[HSE06 on r2SCAN geometries] amorphous In-Ga-Zn oxide (In:Ga:Zn = 5:1:6), O atom (bonded to 2 In and 1 Zn at 1.95 to 2.18 Å), defect-free, quenched sample 1 (remark: such values missed their lab check; a learned potential made the glass): quadrupole coupling C_Q of ¹⁷O = 5.58 MHz
[DFT-LDA] polar o-phase (Pca21) HfO2 containing uncompensated O vacancies at a site concentration of 1.56%, (111) layer strained 0% along both in-plane axes, Hf32O63 cell, single ferroelectric domain, long axis labeled 1, polarized along axis 3 relative to the fluorite structure (remark: not checked against measurements): piezoelectric constant e33 = -1.59 C/m², piezoelectric constant e31 = -1.19 C/m², piezoelectric constant e32 = -1.34 C/m², piezoelectric constant e15 = -0.15 C/m², piezoelectric constant e24 = 0.71 C/m²